Simulation summary

Ba2CoMoO6 (space group Fm-3m), at 5 GPa | vdW-DF2 | total magnetic moment per atom 0.30 Bohr magnetons per atom
PtRh4Al5 (space group P4/m) | DFT-PBE (remark: doubtful: it includes the strain energy of another functional's geometry) | E_form -1.03 eV atom⁻¹
AgCrSSe (space group R3m), +1% uniaxial strain along [0001] | DFT-PBEsol | ⟨ε⊥⟩ -0.445 %
Fe4Co3 (space group R-3m) | MACE-MPA-0 (machine-learned potential) (remark: without LO-TO splitting) | ω_max(Γ) 211 1/cm